Simulation summary

aluminum nitride, Zr dopant on an Al site next to an O dopant on a N site, charge state -2 | DFT (r2SCAN) | Bader charge of one N atom 3.8 Å from the defect center: -2.40 e | Bader charge of one Al atom 4.7 Å from the defect center: 2.39 e
α-quartz SiO2(0001) with 9.7 geminal silanols per nm² after 9.7 OH per nm² were exchanged for Cl, one impact of a neutral 50 eV Ar atom, normal impact, in-plane distance from the aim point 1.93 Å for Cl (height 0.7 Å) and 0.54 Å for O (depth 1.4 Å), sample at 0 K, depths referenced to the topmost host atom, negative outward | r2SCAN molecular dynamics (remark: one trajectory, not a mean) | kinetic energy (KE) of the substrate atoms at a simulation time of 0.8 fs: 0.00 eV | kinetic energy (KE) of the substrate atoms at a simulation time of 5 fs: 0.00 eV | kinetic energy (KE) of the substrate atoms at a simulation time of 9.2 fs: 0.00 eV | kinetic energy (KE) of the substrate atoms at a simulation time of 13.4 fs: 0.04 eV | kinetic energy (KE) of the substrate atoms at a simulation time of 17.6 fs: 0.28 eV | kinetic energy (KE) of the substrate atoms at a simulation time of 22 fs: 0.89 eV